First-principles data

| Compound | Theory | Result |
|---|---|---|
| P63/mmc Ti(0001) on P4/nmm NaMgAs(001) | r2SCAN+rVV10 | shortest distance across 2.84 Å; interface dipole 3.02 eV |
| CoSi<sub>2</sub>(111) [Fm-3m]/HfO<sub>2</sub>(10-1) [P2<sub>1</sub>/c] stack | r2SCAN+rVV10 | shortest distance across 1.69 Å; interface dipole 1.52 eV |
| Al(100) [Fm-3m]/LiH(100) [Fm-3m] stack | r2SCAN+rVV10 | shortest distance across 2.49 Å; interface dipole 1.23 eV |
| Al(100) [Fm-3m]/CuInO<sub>2</sub>(01-12) [R-3m] stack | r2SCAN+rVV10 | shortest distance across 1.82 Å; interface dipole 0.286 eV |
| Fm-3m Au(100) on R-3c Al2O3(0001), fit 4 | r2SCAN+rVV10 | shortest distance across 2.59 Å; interface dipole -0.184 eV |
| CoSi<sub>2</sub>(111) [Fm-3m]/AlN(0001)A [P6<sub>3</sub>mc] stack, fit 3 | r2SCAN+rVV10 | shortest distance across 1.84 Å; interface dipole 2.23 eV |
| Rh(100) [Fm-3m]/NaCl(100) [Fm-3m] stack | r2SCAN+rVV10 | shortest distance across 2.64 Å; interface dipole 1.95 eV |
| Ir(111) [Fm-3m]/CaGe<sub>2</sub>O<sub>5</sub>(010) [P-1] stack | r2SCAN+rVV10 | shortest distance across 2.06 Å; interface dipole 0.690 eV |
| VN(100) [Fm-3m]/FeB(210) [Pnma] stack | r2SCAN+rVV10 | shortest distance across 2.21 Å; contact potential -1.25 eV |
| MgO(100) [Fm-3m]/CoAl<sub>2</sub>O<sub>4</sub>(100) [Fd-3m] stack | r2SCAN+rVV10 | shortest distance across 1.84 Å; interface dipole -1.86 eV |
| P63/mmc Ti(10-11) on F-43m CdS(110) | r2SCAN+rVV10 | shortest distance across 2.31 Å; interface dipole -0.831 eV |
| Al(100) [Fm-3m]/MnAl(001) [P4/mmm] stack | r2SCAN+rVV10 | shortest distance across 2.64 Å |
| Ru(0001) [P6<sub>3</sub>/mmc]/CdO(100) [Fm-3m] stack | r2SCAN+rVV10 | shortest distance across 2.25 Å; interface dipole 1.45 eV |
| Ti(0001) [P6<sub>3</sub>/mmc]/RbI(100) [Fm-3m] stack, fit 3 | r2SCAN+rVV10 | shortest distance across 2.97 Å; interface dipole 2.65 eV |
| Al(100) [Fm-3m]/CuGaO<sub>2</sub>(01-12) [R-3m] stack | r2SCAN+rVV10 | shortest distance across 1.82 Å; interface dipole 0.285 eV |
| F-43m ZnTe(111)A on P-3m1 CaMg2As2(0001), fit 3 | r2SCAN+rVV10 | shortest distance across 2.60 Å |
| HfGe<sub>2</sub>(010) [Cmcm]/LaAlO<sub>3</sub>(01-12) [R-3c] stack | r2SCAN+rVV10 | shortest distance across 1.98 Å |
| Fm-3m Al(111) on F-43m BAs(110) | r2SCAN+rVV10 | shortest distance across 2.24 Å; interface dipole -0.939 eV |
| NdCd(110) [Pm-3m]/BeTe(110) [F-43m] stack | r2SCAN+rVV10 | shortest distance across 2.89 Å; interface dipole -0.619 eV |
| In(110) [I4/mmm]/AlGaN<sub>2</sub>(100) [Pmc2<sub>1</sub>] [wurtzite (11-20)] stack | r2SCAN+rVV10 | shortest distance across 2.22 Å; interface dipole -0.254 eV |
| Ti<sub>2</sub>GaN(10-10) [P6<sub>3</sub>/mmc]/InSb(110) [F-43m] stack | r2SCAN+rVV10 | shortest distance across 2.69 Å; interface dipole -0.522 eV |
| Ag(110) [Fm-3m]/BaMgF<sub>4</sub>(010) [Cmc2<sub>1</sub>] stack, fit 2 | r2SCAN+rVV10 | shortest distance across 2.49 Å; interface dipole 0.717 eV |
| V<sub>2</sub>AlC(0001) [P6<sub>3</sub>/mmc]/InF<sub>3</sub>(11-20) [R-3c] stack, fit 3 | r2SCAN+rVV10 | shortest distance across 2.03 Å; interface dipole -1.28 eV |
| In(101) [I4/mmm]/CaZrO<sub>3</sub>(010) [Pnma] stack | r2SCAN+rVV10 | shortest distance across 2.30 Å; interface dipole 2.35 eV |